DFT results

With PBEsol, we obtain for Zn substituting for Cu in AgCuInGaSe4 in I-4 (1 in 4) a substitutional energy of 0.0 eV. With SOGGA, we obtain for cesium incorporated on the barium sublattice in orthorhombic Ba2P in Cmce, no. 64 (on 1 of 16 sublattice sites) (remark: doubtful: it includes the strain energy of another functional's geometry) a substitutional energy of 1.1 eV. Calculations on N substituting for S in Sc4ZnS2 in P21/m (1 in 8) with PBEsol yield a substitutional energy of 0.2 eV. With PBEsol, we obtain for copper incorporated on the platinum sublattice in cubic PtSbTe in P213, no. 198 (on 1 of 8 sublattice sites) a substitutional energy of 1.0 eV. With r2SCAN, we obtain for silver incorporated on the platinum sublattice (10-fold site) in orthorhombic Pt2MoSi3 in Pmc21, no. 26 (on 1 of 8 sublattice sites) a substitutional energy of 2.3 eV. Calculations on La substituting for Y (next to 2 Pt, 1 S and 3 Se) in Y4PtSe2S in P2/m (1 in 16) with r2SCAN yield a substitutional energy of -0.1 eV. Calculations on indium incorporated on the tin sublattice (site 3 of 3) in orthorhombic Sn3Pb5S4Se4 in Pmm2, no. 25 (on 1 of 6 sublattice sites) with LDA (remark: doubtful: it includes the strain energy of another functional's geometry) yield a substitutional energy of -0.1 eV. Calculations on Co substituting for Cu in LaCu2Al3 in P6/mmm (1 in 18) with PBEsol yield a substitutional energy of 0.0 eV. Calculations on platinum incorporated on the silver sublattice (next to 8 Ca) in monoclinic Ag5IrCa6 in C2/m, no. 12 (on 1 of 15 sublattice sites) with r²SCAN+SOC (remark: doubtful: it includes the strain energy of another functional's geometry) yield a substitutional energy of -1.3 eV. With HSE06, we obtain for hafnium incorporated on the zirconium sublattice in tetragonal AgRh2Zr2 in P4/mbm, no. 127 (on 1 of 12 sublattice sites) a substitutional energy of -0.1 eV. Calculations on mercury incorporated on the aluminum sublattice in cubic AlV3 in Pm-3n, no. 223 (on 1 of 8 sublattice sites) with SevenNet-l3i5 (machine-learned potential) yield a substitutional energy of 1.4 eV. Calculations on manganese incorporated on the ruthenium sublattice in orthorhombic Al2Ru in Fddd, no. 70 (on 1 of 16 sublattice sites) with r2SCAN yield a substitutional energy of 2.3 eV.